the reaction Ru(Me-amd)2(CO)2* → Ru(CH3NC(CH3)NCH2)(Me-amd)(CO)2* + H* on Ru(0001) precovered with 12.6 Si per nm² (1.59 nm² cell, Me-amd: N,N'-dimethylacetamidinate) was studied in RPBE//rev-vdW-DF2 (remark: the surface itself rearranges; the layer rearranges into a higher form than its reference, and a lower one may exist; an adsorbed state may be short-lived; the layer has a lower arrangement that the search missed; the search may have missed a lower arrangement of the layer), where its reverse activation barrier from the separately adsorbed products equals 0.88 eV.